1. interstitial B at the coincidence interface of Al3Sc(111) with O-terminated α-quartz SiO2(0001), one solute atom per 0.87 nm², matched at 3:4 surface cells, rotated by 30°, SiO2 strained by 1.7% and 1.7%: DFT (PBEsol) (remark: not checked against measurements; an idealized interface, with no sites tried inside the SiO2; the partner has distorted; depends on the coverage, as the displaced atoms near their own image; may depend strongly on the coverage; a lower structure may exist) segregation energy at the most stable site, relative to an interstitial site in bulk Al3Sc (negative = favourable) -1.84 eV